PBE predicts that L12 FePd3 in Pm-3m (+2.4% biaxial strain in the (110) plane, other dimensions held) has a density of states within about 0.2 eV of the Fermi level of 0.851 states/eV per atom, a mean Fermi velocity of 3.041 10⁵ m/s, a spin polarisation near the Fermi level of -47.26 %, a largest spin moment on one atom of 3.347 μB, an energy relative to the unstrained cell of 19.56 meV/atom and a mean in-plane stress, positive in tension of 8.212 GPa. In the lab, unstrained FePd3 (AuCu3 type, Pm-3m) shows an ordered moment of 2.73 μB (for Fe, literature value, atomic order possibly incomplete).

PBEsol predicts that monoclinic NiHfGeSi in Pm, monoclinic has a density of states within about 0.2 eV of the Fermi level of 0.521 states/eV per atom.

AM05 predicts that hexagonal Ir3LaGe2 in P6/mmm, hexagonal has a density of states within about 0.2 eV of the Fermi level of 0.344 states/eV per atom.

PW91 predicts that Ru5Cu2Al3 in P2/m (at 15 GPa) has a density of states within about 0.2 eV of the Fermi level of 0.997 states/eV per atom.

optB88-vdW gives orthorhombic ZnAgPt2 in Pmmm, orthorhombic (+2% biaxial strain in the (100) plane, other dimensions held) a density of states within about 0.2 eV of the Fermi level of 0.362 states/eV per atom, a mean Fermi velocity of 7.511 10⁵ m/s, an energy relative to the unstrained cell of 12.52 meV/atom and a mean in-plane stress, positive in tension of 5.978 GPa.

PBE gives α-Ti in P6_3/mmc, hexagonal (+1.6% biaxial strain in the (0001) plane) a density of states within about 0.2 eV of the Fermi level of 1.109 states/eV per atom, a mean Fermi velocity of 2.676 10⁵ m/s, an energy relative to the unstrained cell of 5.274 meV/atom and a mean in-plane stress, positive in tension of 2.940 GPa.

PBE gives cubic GaAgPtMn in F-43m, cubic a density of states within about 0.2 eV of the Fermi level of 0.426 states/eV per atom, a mean Fermi velocity of 6.910 10⁵ m/s, a spin polarisation near the Fermi level of -22.09 % and a largest spin moment on one atom of 4.073 μB.

PBE predicts that rock-salt ScSb has a density of states within about 0.2 eV of the Fermi level of 0.184 states/eV per atom, a mean Fermi velocity of 6.501 10⁵ m/s, a shear modulus (Hill average) of 34.63 GPa, a Young's modulus (Hill average) of 88.41 GPa, an elastic constant C11 of 150.7 GPa and an elastic constant C12 of 23.57 GPa.

r2SCAN gives hexagonal WN in P6_3mc, hexagonal (+4.5% shear strain between [0001] and [1-100]) a density of states within about 0.2 eV of the Fermi level of 0.668 states/eV per atom, a mean Fermi velocity of 3.820 10⁵ m/s, an energy relative to the unstrained cell of 4.951 meV/atom and a shear stress of 2.949 GPa.

r2SCAN gives a freestanding sheet of ReSeTe a density of states within about 0.2 eV of the Fermi level of 0.639 states/eV per atom.

vdW-DF-C09 predicts that orthorhombic ordered NbAs0.5P0.5 in Imm2, orthorhombic (remark: doubtful) has a density of states within about 0.2 eV of the Fermi level of 0.182 states/eV per atom and a mean Fermi velocity of 3.045 10⁵ m/s.

TPSS predicts that trigonal Ga2InSbAs2 in P3m1, trigonal (remark: doubtful) has a density of states within about 0.2 eV of the Fermi level of 0.020 states/eV per atom.

r2SCAN predicts that trigonal InAgOS in P3m1, trigonal (at 2 GPa) has a density of states within about 0.2 eV of the Fermi level of 0.390 states/eV per atom and a mean Fermi velocity of 2.755 10⁵ m/s.

PBE gives orthorhombic Ti2HfN3 in Immm, orthorhombic (+2.4% uniaxial strain along [100], other dimensions held) a density of states within about 0.2 eV of the Fermi level of 0.431 states/eV per atom, an energy relative to the unstrained cell of 8.302 meV/atom and a uniaxial stress, positive in tension of 10.74 GPa.

LDA gives cubic TiN in Fm-3m, cubic (on the lattice of ScN) a density of states within about 0.2 eV of the Fermi level of 0.500 states/eV per atom, a mean Fermi velocity of 6.151 10⁵ m/s and a largest spin moment on one atom of 0.000 μB.

LAK gives TiGa3N4 in Pm-3m a density of states within about 0.2 eV of the Fermi level of 0.279 states/eV per atom.

PBE+D3(BJ) predicts that trigonal TiS2 in P-3m1, trigonal (+1% biaxial strain in the (0001) plane) (remark: doubtful) has a density of states within about 0.2 eV of the Fermi level of 0.162 states/eV per atom.

r2SCAN predicts that L12 PbPt3 in Pm-3m, cubic has a density of states within about 0.2 eV of the Fermi level of 0.262 states/eV per atom and a mean Fermi velocity of 3.131 10⁵ m/s.

PBE predicts that Ti2AlC in P63/mmc (on the lattice of V2AlC) has a density of states within about 0.2 eV of the Fermi level of 0.369 states/eV per atom.

PBE predicts that hexagonal VC in P-6m2, hexagonal (+2% biaxial strain in the (0001) plane) has a density of states within about 0.2 eV of the Fermi level of 0.762 states/eV per atom, a mean Fermi velocity of 2.617 10⁵ m/s, a spin polarisation near the Fermi level of -3.94 % and a largest spin moment on one atom of 0.494 μB.

LAK predicts that rhombohedral AlTa3ZrC5 in R3m, rhombohedral (-2.25% uniaxial strain along [0001]) has a density of states within about 0.2 eV of the Fermi level of 0.196 states/eV per atom.

PBEsol predicts that orthorhombic Al4WTa in Cmmm, orthorhombic (on the lattice of TaWSi4) has a density of states within about 0.2 eV of the Fermi level of 0.873 states/eV per atom.

r2SCAN+rVV10 gives TaMoS2Se2 in P3m1 a density of states within about 0.2 eV of the Fermi level of 0.412 states/eV per atom.

PBE gives trigonal Ga2NAs in P3m1, trigonal a density of states within about 0.2 eV of the Fermi level of 0.142 states/eV per atom.